formula  symmetry  case  method  remark  formation energy E_f [eV]
Hf2NbS3Te3  P3m1  neutral Te vacancy (site 3 of 3), 36-atom cell, from the pure elements  HSE06+D3(BJ)  doubtful: it includes the strain energy of another functional's geometry  3.41
PbCdS2  P1  neutral S vacancy (site 6 of 6), 24-atom cell, from the pure elements  PBEsol  -  2.23
ScAgGa  P6̄m2  neutral interstitial H, 36-atom supercell, referenced to the pure elements  LDA  doubtful: it includes the strain energy of another functional's geometry  -0.26
MgY2N  P63/mmc  neutral Mg vacancy, 32-atom cell, from the pure elements  PET-OMat-S (machine-learned potential)  -  1.12
BaSn2Te3  Pmc21  neutral Te interstitial, 24-atom cell, from the pure elements  LDA  doubtful: it includes the strain energy of another functional's geometry  0.42
In₅GaP₆  C2  neutral antisite In on the P sublattice (site 1 of 3), 36-atom supercell, referenced to the pure elements  SCAN+rVV10  doubtful: it includes the strain energy of another functional's geometry  2.73
AgZn₇Ga₄  P3̄m1  neutral Ga vacancy (site 2 of 2), 48-atom supercell, referenced to the pure elements  r2SCAN  doubtful: the cell may not be fully relaxed  0.17
La₆BiAs₃Te₂  P1̄  neutral antisite Te on the As sublattice (site 2 of 2), 36-atom supercell, referenced to the pure elements  LDA  doubtful: it includes the strain energy of another functional's geometry  -0.20
infinite-layer CaCuO₂  -  neutral interstitial F, 32-atom supercell, referenced to the pure elements  r²SCAN+D4  -  -1.59
ZnN₂H₄Te  P2₁  neutral H vacancy (site 4 of 4), 32-atom supercell, referenced to the pure elements  PBEsol  -  1.90
CaCu4In  F-43m  neutral In vacancy, 24-atom cell, from the pure elements  r2SCAN  -  1.69
Y₂GeCl₂  -  neutral Y vacancy in a sheet, 45-atom supercell, referenced to the pure elements  PET-OMAD-S (machine-learned potential)  -  4.33
Ru₃CuAl₆  Amm2  neutral Al vacancy (site 2 of 6), 30-atom supercell, referenced to the pure elements  AM05  doubtful: it includes the strain energy of another functional's geometry  1.79
LaIrIn₄  Pmma  neutral Ir vacancy, 24-atom supercell, referenced to the pure elements  PBEsol  -  1.21
Ta4WCr  P4/mmm  neutral W-on-Cr antisite, 24-atom cell, from the pure elements  r2SCAN  -  -0.39
NbSnS₂Se₂  P3̄m1  neutral interstitial S, 24-atom supercell, referenced to the pure elements  LDA  doubtful: it includes the strain energy of another functional's geometry  0.56